compound & symmetry & method & E$_{f}$ [eV per atom] \\
\hline
CMgMn$_{3}$ & Pm$\bar{3}$m, #221 & PBE & 0.0 \\
Cl$_{4}$Cs$_{3}$Fr & Pm$\bar{3}$m, #221 & r2SCAN+rVV10 & -2.3 \\